DFT results

At the r2SCAN meta-GGA level, an In atom (bonded to 4 O and 1 H; to 6 O without the defect; 1.98 Å from the defect) at an O vacancy holding one H (charge -1; as H on metal; the missing O was bonded to 2 In, 1 Ga and 1 Zn; nearest metals Zn at 1.8 Å, In at 1.8 Å, Ga at 1.9 Å, In at 2.7 Å and Ga at 3.3 Å) in amorphous InGaZnO4 generated with a cooling rate of 270 K/ps (remark: such values missed their lab check, which had only other elements; a learned potential made the glass; it may ionize in a larger cell; metals trap two of the electrons, and in HSE06 such forms are almost never as stable as charge +1; includes a lasting rearrangement of the glass) shows a nuclear quadrupole interaction constant C_Q(¹¹⁵In) of 144 MHz and a η (EFG) of 0.83.